formula & symmetry & system & theory & remark & result \\
\hline
CaAgSeCl & R$\bar{3}$m & (0001) plane strained biaxially by +1.5% & optB88-vdW & doubtful: it relaxed to a cell whose proportions differ from the given one's by over 8% & energy relative to the unstrained cell 1.409 meV/atom; mean in-plane stress, positive in tension 0.675 GPa \\
LiNbO$_2$ & P6$_3$/mmc & (10$\bar{1}$0) plane strained biaxially by +1% & PET-OMat-S+D3(BJ) (machine-learned potential) & - & energy relative to the unstrained cell 2.089 meV/atom; mean in-plane stress, positive in tension 3.448 GPa \\
CoPt3 & Pm-3m & +1.2% shear strain between [110] and [001] & MEAM (force field) & - & energy relative to the unstrained cell 0.600 meV/atom; shear stress 1.117 GPa \\
PdNiAuIn & Pmmm & (001) biaxial strain, ε$_∥$ = -3%, ε$_⊥$ = 0 & SevenNet-0 (machine-learned potential) & doubtful: it relaxed to a cell whose proportions differ from the given one's by over 8% & energy relative to the unstrained cell 29.69 meV/atom; mean in-plane stress, positive in tension -10.89 GPa \\
Zn$_3$Al & C2/m & (010) plane strained biaxially by -2% & HISS & doubtful: the k-mesh, or the interpolation on it, may be too coarse & energy relative to the unstrained cell 2.028 meV/atom; mean in-plane stress, positive in tension -1.076 GPa \\
AgAu$_2$TeSe$_3$I & Cm & uniaxially strained by +3% along [001], zero transverse strain & r2SCAN & - & energy relative to the unstrained cell 2.348 meV/atom; uniaxial stress, positive in tension 0.849 GPa \\
wurtzite-derived Mg$_2$PN$_3$ & - & ε_[001] = -1%, uniaxial & PBEsol & - & energy relative to the unstrained cell 0.484 meV/atom; uniaxial stress, positive in tension -1.443 GPa \\
GaAl$_5$PAs$_5$ & P3m1 & (0001) biaxial strain, ε$_∥$ = +2.4%, ε$_⊥$ = 0 & PET-OMAD-S (machine-learned potential) & - & energy relative to the unstrained cell 13.43 meV/atom; mean in-plane stress, positive in tension 3.761 GPa \\
ordered Mg$_{0.5}$Zn$_{0.5}$O & Pmmn & (100) plane strained biaxially by +2% & PET-MAD-S 1.6 (machine-learned potential) & - & energy relative to the unstrained cell 8.240 meV/atom; mean in-plane stress, positive in tension 6.717 GPa \\
chalcopyrite MgSiAs$_2$ & - & (001) biaxial strain, ε$_∥$ = +3%, ε$_⊥$ = 0 & r²SCAN+D3(BJ) & - & energy relative to the unstrained cell 18.98 meV/atom; mean in-plane stress, positive in tension 4.173 GPa \\
Sr$_4$HfPbO$_8$ & P2/m & applied [001]–[010] shear of +6.75% & r2SCAN & - & energy relative to the unstrained cell 13.85 meV/atom; shear stress 4.307 GPa \\
ordered Zr$_2$PSe$_{1.5}$S$_{0.5}$ & Pm & ε_[100] = -0.75%, uniaxial & r²SCAN+D3(BJ) & - & energy relative to the unstrained cell 0.547 meV/atom; uniaxial stress, positive in tension -1.084 GPa \\